First-principles data

Q: What does LAK on r2SCAN geometries give for an O atom (neighbours Ga at 1.81 Å (which has 3 O), Zn at 1.95 Å (4 O), In at 2.05 Å (5 O); 3.09 Å from the defect) at an O vacancy (charge +1; the missing O was bonded to 1 In, 2 Ga and 1 Zn; nearest metals Ga at 1.8 Å, Zn at 2.1 Å, In at 2.3 Å, Ga at 2.3 Å and Ga at 3.4 Å) in a-InGaZnO₄ (remark: not checked against measurements; a learned potential made the glass; it may ionize in a larger cell; this form is never the stable one in HSE06)?
A: The contact hyperfine parameter for O-17 is -57.7 MHz, the ¹⁷O hyperfine coupling A_xx (smallest-magnitude principal value) is -49.1 MHz, the principal value of A(¹⁷O) with the second-largest magnitude is -49.4 MHz and the ¹⁷O hyperfine tensor eigenvalue of greatest magnitude is -74.4 MHz.

Q: What does LAK on r2SCAN geometries give for an O atom (neighbours In at 2.14 Å (which has 4 O), In at 2.28 Å (6 O), In at 2.32 Å (5 O), In at 2.32 Å (6 O); 2.75 Å from the defect) at an O vacancy (charge +1; the missing O was bonded to 2 In and 2 Zn; nearest metals Zn at 2.0 Å, In at 2.1 Å, In at 2.3 Å, Zn at 2.5 Å and In at 3.2 Å) in amorphous oxide with a metal composition of In:Ga:Zn = 1:1:2 (remark: not checked against measurements; a learned potential made the glass; this form is never the stable one in HSE06)?
A: The contact hyperfine parameter for O-17 is -57.8 MHz, the ¹⁷O hyperfine coupling A_xx (smallest-magnitude principal value) is -49.7 MHz, the principal value of A(¹⁷O) with the second-largest magnitude is -49.8 MHz and the ¹⁷O hyperfine tensor eigenvalue of greatest magnitude is -73.9 MHz.

Task: estimate the DFT-r2SCAN result for an O atom (neighbours Zn at 1.87 Å (which has 5 O), Zn at 1.89 Å (4 O), Zn at 1.93 Å (4 O); 2.31 Å from the defect) at interstitial H (charge 0; as H on metal; nearest metals Zn at 1.8 Å, Zn at 1.9 Å, Zn at 2.8 Å, Zn at 3.1 Å and Ga at 3.3 Å) in amorphous gallium zinc oxide with an atomic Ga:Zn ratio of 2:1 (remark: a learned potential made the glass; this form is never the stable one in HSE06).
Answer: contact hyperfine parameter for O-17 -62.0 MHz, ¹⁷O hyperfine coupling A_xx (smallest-magnitude principal value) -26.0 MHz, principal value of A(¹⁷O) with the second-largest magnitude -27.0 MHz and ¹⁷O hyperfine tensor eigenvalue of greatest magnitude -131 MHz

Q: What does HSE06 on r2SCAN geometries give for an O atom (neighbours Ga at 1.82 Å (which has 4 O), Ga at 1.91 Å (4 O), Ga at 2.05 Å (5 O); 1.87 Å from the defect) at an O vacancy (charge +1; the missing O was bonded to 3 Ga; nearest metals Ga at 1.7 Å, Ga at 2.0 Å, Ga at 2.3 Å, Ga at 3.3 Å and Ga at 3.3 Å) in a-Ga₂O₃ (remark: not checked against measurements; a learned potential made the glass; this form is never the stable one in HSE06)?
A: The contact hyperfine parameter for O-17 is -57.0 MHz, the ¹⁷O hyperfine coupling A_xx (smallest-magnitude principal value) is -45.9 MHz, the principal value of A(¹⁷O) with the second-largest magnitude is -46.1 MHz and the ¹⁷O hyperfine tensor eigenvalue of greatest magnitude is -79.0 MHz.

Task: estimate the LAK on r2SCAN geometries result for an O atom (neighbours Zn at 2.03 Å (which has 4 O), In at 2.10 Å (5 O), In at 2.13 Å (6 O), Zn at 2.19 Å (5 O); H at 2.18 Å; 2.18 Å from the defect) at interstitial H (charge 0; as H on metal; nearest metals Zn at 1.9 Å, Zn at 2.8 Å, Zn at 3.0 Å, In at 3.0 Å and In at 3.1 Å) in amorphous In-Zn oxide (In:Zn = 5:1) (remark: a learned potential made the glass; this form is never the stable one in HSE06).
Answer: contact hyperfine parameter for O-17 -87.0 MHz, ¹⁷O hyperfine coupling A_xx (smallest-magnitude principal value) -64.0 MHz, principal value of A(¹⁷O) with the second-largest magnitude -64.0 MHz and ¹⁷O hyperfine tensor eigenvalue of greatest magnitude -133 MHz

Task: estimate the DFT-r2SCAN result for an O atom (neighbours Zn at 1.95 Å (which has 4 O), Zn at 2.06 Å (4 O), In at 2.19 Å (5 O), In at 2.23 Å (6 O); 2.4 Å from the defect) at interstitial H (charge 0; as H on metal; nearest metals Zn at 1.8 Å, In at 2.3 Å, In at 2.8 Å, Zn at 3.0 Å and Ga at 3.1 Å) in amorphous oxide with a metal composition of In:Ga:Zn = 3:1:2 (remark: a learned potential made the glass; the structure isn't a minimum in HSE06; this form is never the stable one in HSE06).
Answer: contact hyperfine parameter for O-17 -41.5 MHz, ¹⁷O hyperfine coupling A_xx (smallest-magnitude principal value) -27.6 MHz, principal value of A(¹⁷O) with the second-largest magnitude -28.2 MHz and ¹⁷O hyperfine tensor eigenvalue of greatest magnitude -68.7 MHz

Task: estimate the LAK on r2SCAN geometries result for an O atom (neighbours Ga at 1.89 Å (which has 3 O), Ga at 1.90 Å (5 O), Ga at 2.09 Å (5 O), Zn at 2.23 Å (5 O); 3.09 Å from the defect) at an O vacancy (charge +1; the missing O was bonded to 2 Ga and 1 Zn; nearest metals Ga at 1.7 Å, Zn at 2.0 Å, Ga at 2.6 Å, Zn at 3.4 Å and Ga at 3.5 Å) in amorphous oxide with a metal composition of In:Ga:Zn = 1:2:1 (remark: not checked against measurements; a learned potential made the glass; this form is never the stable one in HSE06).
Answer: contact hyperfine parameter for O-17 -65.4 MHz, ¹⁷O hyperfine coupling A_xx (smallest-magnitude principal value) -56.0 MHz, principal value of A(¹⁷O) with the second-largest magnitude -56.3 MHz and ¹⁷O hyperfine tensor eigenvalue of greatest magnitude -84.0 MHz

Q: What does HSE06 on r2SCAN geometries give for an O atom (neighbours Ga at 1.90 Å (which has 6 O), Ga at 1.93 Å (5 O), Ga at 2.10 Å (6 O), Zn at 2.13 Å (4 O); 2.58 Å from the defect) at interstitial H (charge 0; as H on metal; nearest metals Zn at 1.8 Å, Zn at 2.3 Å, Ga at 2.5 Å, Ga at 2.9 Å and Ga at 3.1 Å) in amorphous gallium zinc oxide with an atomic Ga:Zn ratio of 5:1 (remark: a learned potential made the glass; this form is never the stable one in HSE06)?
A: The contact hyperfine parameter for O-17 is -15.4 MHz, the ¹⁷O hyperfine coupling A_xx (smallest-magnitude principal value) is -4.5 MHz, the principal value of A(¹⁷O) with the second-largest magnitude is -4.6 MHz and the ¹⁷O hyperfine tensor eigenvalue of greatest magnitude is -37.3 MHz.

Q: What does LAK on r2SCAN geometries give for an O atom (neighbours Ga at 1.92 Å (which has 5 O), In at 2.12 Å (5 O), In at 2.21 Å (6 O), In at 2.44 Å (4 O); 2.79 Å from the defect) at an O vacancy (charge +1; the missing O was bonded to 2 In and 1 Ga; nearest metals In at 2.1 Å, In at 2.3 Å, Ga at 3.3 Å, In at 3.4 Å and In at 3.6 Å) in amorphous In-Ga oxide (In:Ga = 1:1) (remark: not checked against measurements; a learned potential made the glass; it may ionize in a larger cell; this form is never the stable one in HSE06)?
A: The contact hyperfine parameter for O-17 is -141 MHz, the ¹⁷O hyperfine coupling A_xx (smallest-magnitude principal value) is -132 MHz, the principal value of A(¹⁷O) with the second-largest magnitude is -133 MHz and the ¹⁷O hyperfine tensor eigenvalue of greatest magnitude is -157 MHz.

Q: What does DFT-r2SCAN give for an O atom (neighbours In at 2.12 Å (which has 5 O), In at 2.13 Å (3 O), Zn at 2.19 Å (5 O), In at 2.23 Å (6 O); 2.92 Å from the defect) at an O vacancy holding one H (charge 0; as H on metal; the missing O was bonded to 3 In; nearest metals In at 1.7 Å, Zn at 2.4 Å, In at 2.5 Å, Zn at 2.5 Å and Zn at 3.2 Å) in amorphous indium zinc oxide with an atomic In:Zn ratio of 2:1 (remark: not checked against measurements; a learned potential made the glass; the structure isn't a minimum in HSE06; it may ionize in a larger cell; this form is never the stable one in HSE06)?
A: The contact hyperfine parameter for O-17 is -23.6 MHz, the ¹⁷O hyperfine coupling A_xx (smallest-magnitude principal value) is -16.2 MHz, the principal value of A(¹⁷O) with the second-largest magnitude is -16.4 MHz and the ¹⁷O hyperfine tensor eigenvalue of greatest magnitude is -38.1 MHz.

Q: What does HSE06 on r2SCAN geometries give for an O atom (neighbours Ga at 1.85 Å (which has 4 O), Ga at 1.89 Å (4 O), In at 2.40 Å (6 O); 2.05 Å from the defect) at an O vacancy (charge +1; the missing O was bonded to 1 In, 1 Ga and 1 Zn; nearest metals Zn at 1.7 Å, Ga at 2.0 Å, In at 2.2 Å, Ga at 2.8 Å and Zn at 3.5 Å) in amorphous oxide with a metal composition of In:Ga:Zn = 2:1:1 (remark: not checked against measurements; a learned potential made the glass; it may ionize in a larger cell; this form is never the stable one in HSE06)?
A: The contact hyperfine parameter for O-17 is -40.6 MHz, the ¹⁷O hyperfine coupling A_xx (smallest-magnitude principal value) is -32.3 MHz, the principal value of A(¹⁷O) with the second-largest magnitude is -32.5 MHz and the ¹⁷O hyperfine tensor eigenvalue of greatest magnitude is -56.9 MHz.

Task: estimate the HSE06 on r2SCAN geometries result for an O atom (neighbours Ga at 1.82 Å (which has 4 O), Ga at 1.89 Å (3 O), Ga at 1.93 Å (5 O); 2.98 Å from the defect) at an O vacancy holding one H (charge 0; as H on metal; the missing O was bonded to 2 Ga and 2 Zn; nearest metals Ga at 1.6 Å, Ga at 1.7 Å, Zn at 2.1 Å, Zn at 2.4 Å and Zn at 2.9 Å) in amorphous Ga-Zn oxide (Ga:Zn = 1:1) (remark: not checked against measurements; a learned potential made the glass; this form is never the stable one in HSE06).
Answer: contact hyperfine parameter for O-17 -29.4 MHz, ¹⁷O hyperfine coupling A_xx (smallest-magnitude principal value) -21.8 MHz, principal value of A(¹⁷O) with the second-largest magnitude -21.8 MHz and ¹⁷O hyperfine tensor eigenvalue of greatest magnitude -44.7 MHz

Q: What does HSE06 on r2SCAN geometries give for an O atom (neighbours Ga at 1.89 Å (which has 5 O), In at 2.11 Å (4 O), In at 2.23 Å (6 O); 2.55 Å from the defect) at an O vacancy (charge +1; the missing O was bonded to 4 In; nearest metals In at 2.1 Å, In at 2.1 Å, In at 2.4 Å, In at 2.4 Å and Ga at 3.8 Å) in amorphous In-Ga oxide (In:Ga = 2:1) (remark: not checked against measurements; a learned potential made the glass; it may ionize in a larger cell)?
A: The contact hyperfine parameter for O-17 is -63.2 MHz, the ¹⁷O hyperfine coupling A_xx (smallest-magnitude principal value) is -52.7 MHz, the principal value of A(¹⁷O) with the second-largest magnitude is -53.1 MHz and the ¹⁷O hyperfine tensor eigenvalue of greatest magnitude is -83.8 MHz.

Task: estimate the HSE06 on r2SCAN geometries result for an O atom (neighbours Ga at 1.87 Å (which has 4 O), Zn at 1.93 Å (3 O), Zn at 2.00 Å (3 O), Zn at 2.11 Å (4 O); 2.87 Å from the defect) at an O vacancy (charge +1; the missing O was bonded to 4 Zn; nearest metals Zn at 1.8 Å, Zn at 2.1 Å, Zn at 2.3 Å, Zn at 2.5 Å and Zn at 3.4 Å) in amorphous gallium zinc oxide with an atomic Ga:Zn ratio of 1:5 (remark: not checked against measurements; a learned potential made the glass; this form is never the stable one in HSE06).
Answer: contact hyperfine parameter for O-17 -81.0 MHz, ¹⁷O hyperfine coupling A_xx (smallest-magnitude principal value) -70.0 MHz, principal value of A(¹⁷O) with the second-largest magnitude -70.0 MHz and ¹⁷O hyperfine tensor eigenvalue of greatest magnitude -101 MHz

Q: What does DFT-r2SCAN give for an O atom (neighbours Zn at 2.01 Å (which has 4 O), In at 2.13 Å (4 O), In at 2.17 Å (5 O), Zn at 2.24 Å (5 O); 3.65 Å from the defect) at an O vacancy (charge +1; the missing O was bonded to 3 In; nearest metals In at 2.1 Å, In at 2.2 Å, In at 2.6 Å, In at 3.3 Å and Zn at 3.5 Å) in amorphous oxide with a metal composition of In:Ga:Zn = 2:1:2 (remark: not checked against measurements; a learned potential made the glass; this form is never the stable one in HSE06)?
A: The contact hyperfine parameter for O-17 is -30.6 MHz, the ¹⁷O hyperfine coupling A_xx (smallest-magnitude principal value) is -20.5 MHz, the principal value of A(¹⁷O) with the second-largest magnitude is -20.5 MHz and the ¹⁷O hyperfine tensor eigenvalue of greatest magnitude is -50.8 MHz.

Q: What does DFT-r2SCAN give for an O atom (neighbours Ga at 1.86 Å (which has 4 O), In at 2.12 Å (3 O), In at 2.17 Å (6 O); 3.28 Å from the defect) at an O vacancy (charge +1; the missing O was bonded to 1 In and 2 Ga; nearest metals In at 1.6 Å, Ga at 2.6 Å, Ga at 3.1 Å, Zn at 3.3 Å and Ga at 3.4 Å) in amorphous In-Ga-Zn oxide (In:Ga:Zn = 1:4:1) (remark: not checked against measurements; a learned potential made the glass; this form is never the stable one in HSE06)?
A: The contact hyperfine parameter for O-17 is -58.5 MHz, the ¹⁷O hyperfine coupling A_xx (smallest-magnitude principal value) is -49.0 MHz, the principal value of A(¹⁷O) with the second-largest magnitude is -49.1 MHz and the ¹⁷O hyperfine tensor eigenvalue of greatest magnitude is -77.5 MHz.

Task: estimate the LAK on r2SCAN geometries result for an O atom (neighbours Ga at 1.78 Å (which has 3 O), Zn at 1.90 Å (4 O), Zn at 1.97 Å (5 O); 2.91 Å from the defect) at an O vacancy (charge +1; the missing O was bonded to 1 Ga and 3 Zn; nearest metals Ga at 1.8 Å, Zn at 1.9 Å, Zn at 2.1 Å, Zn at 2.6 Å and Zn at 3.3 Å) in amorphous oxide with a metal composition of In:Ga:Zn = 1:3:6 (remark: not checked against measurements; a learned potential made the glass; this form is never the stable one in HSE06).
Answer: contact hyperfine parameter for O-17 -40.0 MHz, ¹⁷O hyperfine coupling A_xx (smallest-magnitude principal value) -25.1 MHz, principal value of A(¹⁷O) with the second-largest magnitude -25.5 MHz and ¹⁷O hyperfine tensor eigenvalue of greatest magnitude -69.6 MHz

Task: estimate the LAK on r2SCAN geometries result for an O atom (neighbours Zn at 1.99 Å (which has 4 O), Ga at 2.06 Å (5 O), In at 2.22 Å (5 O), In at 2.39 Å (4 O); 3.49 Å from the defect) at an O vacancy holding one H (charge 0; as H on metal; the missing O was bonded to 1 In, 1 Ga and 1 Zn; nearest metals Zn at 1.9 Å, In at 2.2 Å, Ga at 2.9 Å, Zn at 3.3 Å and Zn at 3.7 Å) in amorphous oxide with a metal composition of In:Ga:Zn = 1:3:2 (remark: not checked against measurements; a learned potential made the glass; this form is never the stable one in HSE06).
Answer: contact hyperfine parameter for O-17 -47.8 MHz, ¹⁷O hyperfine coupling A_xx (smallest-magnitude principal value) -37.7 MHz, principal value of A(¹⁷O) with the second-largest magnitude -37.9 MHz and ¹⁷O hyperfine tensor eigenvalue of greatest magnitude -67.8 MHz

Q: What does HSE06 on r2SCAN geometries give for an O atom (neighbours Ga at 1.93 Å (which has 4 O), Zn at 1.98 Å (4 O), Zn at 2.12 Å (5 O), Ga at 2.18 Å (5 O); H at 2.29 Å; 2.29 Å from the defect) at interstitial H (charge 0; as H on metal; nearest metals Zn at 1.7 Å, Ga at 1.9 Å, Ga at 2.7 Å, Zn at 2.9 Å and Ga at 2.9 Å) in amorphous Ga-Zn oxide (Ga:Zn = 1:2) (remark: a learned potential made the glass; the structure isn't a minimum in HSE06; this form is never the stable one in HSE06)?
A: The contact hyperfine parameter for O-17 is -42.0 MHz, the ¹⁷O hyperfine coupling A_xx (smallest-magnitude principal value) is -6.0 MHz, the principal value of A(¹⁷O) with the second-largest magnitude is -6.0 MHz and the ¹⁷O hyperfine tensor eigenvalue of greatest magnitude is -115 MHz.